First-principles data

a-InGaZnO4, O atom (bonded to 2 In and 2 Ga at 1.87 to 2.38 Å), defect-free, melt-quenched sample 8
functional: HSE06 on r2SCAN geometries
remark: such values missed their lab check; a learned potential made the glass; the sign means little, as η is near 1
quadrupole coupling C_Q of ¹⁷O: 1.80 MHz